{"compound": "TiTaC2", "space_group": "No. 123", "method": "r²SCAN", "volume [Å³ per atom]": 10.7}
{"compound": "Cu2Ag2SeTe", "space_group": "No. 99", "method": "r²SCAN", "volume [Å³ per atom]": 18.9}
{"compound": "Ca2SrCO", "space_group": "No. 156", "method": "PBE", "remark": "doubtful: it includes the strain energy of another functional's geometry", "energy of formation [eV per atom]": -0.77}
{"compound": "Ge2In2O5", "space_group": "No. 164", "method": "LDA", "remark": "doubtful: it includes the strain energy of another functional's geometry", "energy of formation [eV per atom]": -1.38}
{"compound": "GeSiCSn", "space_group": "No. 31", "system": "-3% [100] uniaxial strain", "method": "SevenNet-l3i5 (machine-learned potential)", "volume [Å³ per atom]": 17.0}
{"compound": "Sn2CaBaO6", "space_group": "No. 123", "method": "SevenNet-l3i5 (machine-learned potential)", "remark": "without LO-TO splitting", "top optical phonon [cm⁻¹]": 752}
{"compound": "Ni2Pt3PdFe2", "space_group": "No. 47", "method": "optB88-vdW", "net moment [μB per atom]": 1.13}
{"compound": "PtRu2Pd3Si3", "space_group": "No. 38", "method": "PBE", "density of states within about 0.2 eV of the Fermi level [states/eV per atom]": 0.546}
{"compound": "Ti2ZrBa3O9", "space_group": "No. 25", "system": "+2% strain along [001], no Poisson relaxation", "method": "HSE06", "calculated band gap [eV]": 3.63}
{"compound": "ZnSnO2", "space_group": "No. 99", "system": "at a pressure of 2 GPa", "method": "HSEsol", "calculated band gap [eV]": 1.64}
{"compound": "SnHf3S8", "system": "sheet", "method": "HSE06", "calculated smallest direct gap [eV]": 0.966}
{"compound": "Mg2Zn2STe3", "space_group": "Pm", "method": "PBE+D3(BJ)", "hole mass (harmonic mean over directions) [m_e]": 0.295}